crystal & space group & system & functional & remark & m_e* [m0] \\
\hline
Zn2SSe & P3m1, no. 156 & - & GGA-PBEsol & - & 0.13 \\
HfZrO4 & R-3m & - & GGA-PBEsol & - & 0.83 \\
Ba3SrTa2O9 & P-3m1 & +2% biaxial strain in the (11-20) plane, other dimensions held & AM05 & - & 0.73 \\
BaSrHf2O6 & P4/mmm & +2.4% uniaxial strain along [110] & GLLB-SC & - & 0.57 \\
CaMg2Sb2 & P-3m1, no. 164 & -1.2% uniaxial strain along [1-100] & GLLB-SC & - & 0.33 \\
Li5TaO5 & C2/m, no. 12 & -0.8% uniaxial strain along [100] & GGA-PBE & doubtful & 0.96 \\
Sb4SeTe5 & P1, no. 1 & - & r2SCAN+D3(BJ) & doubtful: the gap is so narrow that the bands may be inverted & 0.20 \\
SnSi4C5 & Imm2 & -0.5% biaxial strain in the (001) plane & GFN1-xTB (tight binding) & - & 0.43 \\
Al2MoO6 & P42/mnm, no. 136 & - & GGA-PBE & - & 0.96 \\
K2IBr & P4/mmm & - & r²SCAN & - & 0.37 \\
Ta3NbO10 & Pm, no. 6 & +1.2% biaxial strain in the (001) plane & DFT-LDA & - & 0.70 \\
Si2CO6 & C2, no. 5 & - & GGA-PBE & - & 0.53 \\
AlIn3N4 & P-43m, no. 215 & - & DFT-LDA & - & 0.08 \\
pseudobrookite-type MgTi2O5 & - & - & r²SCAN & doubtful & 1.89 \\
NaLiTaNbO6 & R3 & +3.6% uniaxial strain along [0001], other dimensions held & GGA-PBE & doubtful & 2.89 \\
Cd4P6ICl & C2, no. 5 & - & r²SCAN & - & 0.33 \\